Simulation summary

Sc3TiRh2 in P4mm by r2SCAN+SOC -> ΔH_f -0.60 eV per atom
1T-TiTe2 in P-3m1, +1% uniaxial strain along [1-100] by r2SCAN meta-GGA -> near-Fermi-level density of states (DOS, window half-width ≈ 0.2 eV) 0.425 states/eV per atom, Fermi-surface average of v_F 3.933 10⁵ m/s
Zr2InAlC in P4/mmm by r2SCAN meta-GGA -> ΔH_f -0.45 eV per atom
GeSn6C in P3m1, #156 by r2SCAN meta-GGA (remark: without LO-TO splitting) -> highest-frequency Γ mode without LO–TO splitting 516 cm^-1